DFT results

We ran r²SCAN on HfPtSi in No. 216 (at 7.5 GPa) and found that its lattice constant a is 5.984 Å, its density is 12.45 g/cm³, its mean distance to the nearest neighbour is 2.591 Å, its shortest distance from Hf to its first shell of neighbours is 2.591 Å, its longest distance from Hf to its first shell of neighbours is 2.591 Å and its change in volume is -3.812 %.
We ran r²SCAN on Zn5S4Se in R3m and found that its lattice constant a is 3.849 Å, its lattice constant c is 47.17 Å, its density is 4.396 g/cm³ and its mean distance to the nearest neighbour is 2.342 Å.
We ran r²SCAN on beta1-Cu$_3$Al (+0.75% [111] uniaxial strain) and found that its lattice constant a is 5.792 Å, its density is 7.441 g/cm³, its mean distance to the nearest neighbour is 2.503 Å, its shortest distance from Cu to its first shell of neighbours is 2.503 Å, its longest distance from Cu to its first shell of neighbours is 2.523 Å and its mean transverse strain is -0.137 %. Measurements on unstrained Cu3Al (DO_3, Fm-3m) find a = 5.84 Å.
When Ti$_3$Nb$_3$Au$_2$ in No. 155 is calculated with r²SCAN, the lattice constant a is 7.261 Å, the lattice constant c is 8.967 Å, the density is 9.932 g/cm³ and the mean distance to the nearest neighbour is 2.637 Å.
When NaAlP$_2$Se$_6$ in No. 5 is calculated with HSE06+D3, the lattice constant a is 6.402 Å, the lattice constant b is 11.10 Å, the lattice constant c is 7.217 Å, the density is 3.951 g/cm³, the mean distance to the nearest neighbour is 2.310 Å and the β of the conventional cell is 106.2 °.
We ran HSE06 on orthorhombic Zn6SeSTe4 in I222 (ε_biax = -1.6% in the (010) plane) and found that its lattice constant a is 4.188 Å, its lattice constant b is 7.204 Å, its lattice constant c is 18.58 Å, its density is 6.005 g/cm³, its mean distance to the nearest neighbour is 2.552 Å and its shortest distance from S to its first shell of neighbours is 2.442 Å.
We ran r²SCAN on B5P3AsSb in R3m and found that its lattice constant a is 3.349 Å, its lattice constant c is 41.12 Å, its density is 4.286 g/cm³ and its mean distance to the nearest neighbour is 1.998 Å.
We ran r²SCAN on ZnSiN2 in I-42d (+1.2% biaxial strain in the (001) plane) and found that its lattice constant a is 4.497 Å, its lattice constant c is 8.189 Å, its density is 4.872 g/cm³, its mean distance to the nearest neighbour is 1.826 Å, its shortest distance from Si to its first shell of neighbours is 1.749 Å and its longest distance from Si to its first shell of neighbours is 1.749 Å.